Simulation summary

formula & space group & theory & result \\
\hline
La8Co3Ru & Cm & DFT-r2SCAN & La 5d PDOS at EF (states/eV/La atom) 0.78; La 4f PDOS at EF (states/eV/La atom) 0.070; Co 3d PDOS at EF (states/eV/Co atom) 0.23; Ru 4d PDOS at EF (states/eV/Ru atom) 0.17 \\
tetragonal RhRb2Br2Cl4 & I4/mmm & r2SCAN+rVV10 & Rh 4d PDOS at EF (states/eV/Rh atom) 2.24; Br 4p PDOS at EF (states/eV/Br atom) 0.77; Cl 3p PDOS at EF (states/eV/Cl atom) 0.26 \\
orthorhombic Al5Pt3Ce & Pnma & DFT-r2SCAN & Ce 5d PDOS at EF (states/eV/Ce atom) 0.57; Ce 4f PDOS at EF (states/eV/Ce atom) 1.10; Pt 5d PDOS at EF (states/eV/Pt atom) 0.16; Al 3p PDOS at EF (states/eV/Al atom) 0.28 \\
monoclinic Pt7Co3 & C2/m & DFT-r2SCAN & Co 3d PDOS at EF (states/eV/Co atom) 0.96; Pt 5d PDOS at EF (states/eV/Pt atom) 0.67 \\
orthorhombic ZnPtCa2 & Amm2 & DFT-r2SCAN & Ca 3d PDOS at EF (states/eV/Ca atom) 0.44; Pt 5d PDOS at EF (states/eV/Pt atom) 0.13; Zn 3d PDOS at EF (states/eV/Zn atom) 0.007 \\
HfZrIn2 & P4/mmm & DFT-r2SCAN & Hf 5d PDOS at EF (states/eV/Hf atom) 0.90; Zr 4d PDOS at EF (states/eV/Zr atom) 0.83; In 5s PDOS at EF (states/eV/In atom) 0.023; In 5p PDOS at EF (states/eV/In atom) 0.17 \\
rhombohedral ZnNi8Y3 & R3m & DFT-r2SCAN & Y 4d PDOS at EF (states/eV/Y atom) 0.29; Ni 3d PDOS at EF (states/eV/Ni atom) 0.66; Zn 3d PDOS at EF (states/eV/Zn atom) 0.004 \\
rhombohedral ScYAsTe & R3m & r2SCAN+rVV10 & Y 4d PDOS at EF (states/eV/Y atom) 1.07; Sc 3d PDOS at EF (states/eV/Sc atom) 0.77; As 4s PDOS at EF (states/eV/As atom) 0.003; As 4p PDOS at EF (states/eV/As atom) 0.055; Te 5s PDOS at EF (states/eV/Te atom) 0.004; Te 5p PDOS at EF (states/eV/Te atom) 0.050 \\
rhombohedral Pd7La3B2 & R-3m & DFT-r2SCAN & La 5d PDOS at EF (states/eV/La atom) 0.88; La 4f PDOS at EF (states/eV/La atom) 0.11; Pd 4d PDOS at EF (states/eV/Pd atom) 0.28; B 2p PDOS at EF (states/eV/B atom) 0.41 \\
tetragonal Zn4Ir2Ni & I4/mmm & DFT-r2SCAN & Ni 3d PDOS at EF (states/eV/Ni atom) 0.16; Ir 5d PDOS at EF (states/eV/Ir atom) 0.23; Zn 3d PDOS at EF (states/eV/Zn atom) 0.010 \\
tetragonal AgRh2Sc3 & P4/mmm & DFT-r2SCAN & Sc 3d PDOS at EF (states/eV/Sc atom) 0.48; Rh 4d PDOS at EF (states/eV/Rh atom) 0.24; Ag 4d PDOS at EF (states/eV/Ag atom) 0.061 \\
hexagonal Sn6Ni6Sc & P6/mmm & DFT-r2SCAN & Sc 3d PDOS at EF (states/eV/Sc atom) 0.82; Ni 3d PDOS at EF (states/eV/Ni atom) 0.49; Sn 5s PDOS at EF (states/eV/Sn atom) 0.027; Sn 5p PDOS at EF (states/eV/Sn atom) 0.21 \\
monoclinic AuY2Ge & P21/m & DFT-r2SCAN & Y 4d PDOS at EF (states/eV/Y atom) 1.04; Au 5d PDOS at EF (states/eV/Au atom) 0.067; Ge 4s PDOS at EF (states/eV/Ge atom) 0.017; Ge 4p PDOS at EF (states/eV/Ge atom) 0.17 \\
tetragonal Pt12PdFe3 & P4/mmm & DFT-r2SCAN & Fe 3d PDOS at EF (states/eV/Fe atom) 0.39; Pd 4d PDOS at EF (states/eV/Pd atom) 0.63; Pt 5d PDOS at EF (states/eV/Pt atom) 0.67 \\
tetragonal ZnPt3Sr2Ge4 & P-4m2 & DFT-r2SCAN & Sr 4d PDOS at EF (states/eV/Sr atom) 0.36; Pt 5d PDOS at EF (states/eV/Pt atom) 0.28; Zn 3d PDOS at EF (states/eV/Zn atom) 0.015; Ge 4s PDOS at EF (states/eV/Ge atom) 0.047; Ge 4p PDOS at EF (states/eV/Ge atom) 0.43 \\
Sc2ZnAl2 & C2/m & DFT-r2SCAN & Sc 3d PDOS at EF (states/eV/Sc atom) 1.04; Zn 3d PDOS at EF (states/eV/Zn atom) 0.016; Al 3p PDOS at EF (states/eV/Al atom) 0.27 \\
body-centered tetragonal erbium rhodium boride & - & DFT-r2SCAN & Er 5d PDOS at EF (states/eV/Er atom) 0.41; Rh 4d PDOS at EF (states/eV/Rh atom) 0.70; B 2p PDOS at EF (states/eV/B atom) 0.29 \\
orthorhombic Sn3Rh2NiSc2La & Amm2 & DFT-r2SCAN & La 5d PDOS at EF (states/eV/La atom) 0.41; La 4f PDOS at EF (states/eV/La atom) 0.068; Sc 3d PDOS at EF (states/eV/Sc atom) 0.46; Ni 3d PDOS at EF (states/eV/Ni atom) 0.31; Rh 4d PDOS at EF (states/eV/Rh atom) 0.40; Sn 5s PDOS at EF (states/eV/Sn atom) 0.022 \\
Nb2PdAl & P4/mmm & DFT-r2SCAN & Nb 4d PDOS at EF (states/eV/Nb atom) 0.90; Pd 4d PDOS at EF (states/eV/Pd atom) 0.28; Al 3p PDOS at EF (states/eV/Al atom) 0.14 \\
orthorhombic Sn2IrLa5 & Pbam & DFT-r2SCAN & La 5d PDOS at EF (states/eV/La atom) 0.98; La 4f PDOS at EF (states/eV/La atom) 0.088; Ir 5d PDOS at EF (states/eV/Ir atom) 0.14; Sn 5s PDOS at EF (states/eV/Sn atom) 0.014; Sn 5p PDOS at EF (states/eV/Sn atom) 0.29 \\
tetragonal SnRh4La2P3 & P-4m2 & DFT-r2SCAN & La 5d PDOS at EF (states/eV/La atom) 0.70; La 4f PDOS at EF (states/eV/La atom) 0.11; Rh 4d PDOS at EF (states/eV/Rh atom) 0.77; Sn 5s PDOS at EF (states/eV/Sn atom) 0.12; Sn 5p PDOS at EF (states/eV/Sn atom) 0.36; P 3p PDOS at EF (states/eV/P atom) 0.43 \\
cubic dinickel trioxide & Ia-3 & r2SCAN+U & Ni 3d PDOS at EF (states/eV/Ni atom) 0.22; O 2p PDOS at EF (states/eV/O atom) 0.30 \\
orthorhombic GaZrPd2 & Pmmn & DFT-r2SCAN & Pd 4d PDOS at EF (states/eV/Pd atom) 0.40; Zr 4d PDOS at EF (states/eV/Zr atom) 0.96; Ga 4s PDOS at EF (states/eV/Ga atom) 0.039; Ga 4p PDOS at EF (states/eV/Ga atom) 0.59 \\
Hf2Ti2C3 & C2/m & DFT-r2SCAN & Hf 5d PDOS at EF (states/eV/Hf atom) 0.39; Ti 3d PDOS at EF (states/eV/Ti atom) 0.65; C 2p PDOS at EF (states/eV/C atom) 0.071 \\